Compound & Case & Method & Remark & Result \\
\hline
As on Ga's site near the interface of Al2O3 on cation-terminated In0.5Ga0.5As(001) & 0.6 Å into the In0.5Ga0.5As from interface 1, the upper cation-terminated (001) face of In0.5Ga0.5As against Al2O3, at a site bonded to 2 As + 2 O & TASK & one site in one model; one charge is only metastable; the same calculation in HSE06 missed its lab check & E$_{t}$ − E$_{v}$ (-1/-2), In$_{0.5}$Ga$_{0.5}$As 1.62 eV \\
interface-adjacent H interstitial at the coherent In$_{0.5}$Ga$_{0.5}$As/InP(001) heterointerface & 3.1 Å into In$_{0.5}$Ga$_{0.5}$As off interface 1, relaxed to 1 As bond(s) at charge +1 and to 1 Ga bond(s) at charge -1 & r2SCAN & one site in one model; one charge is only metastable; the same calculation in HSE06 missed its lab check & E$_{t}$ − E$_{v}$ (+1/0), In$_{0.5}$Ga$_{0.5}$As 0.82 eV \\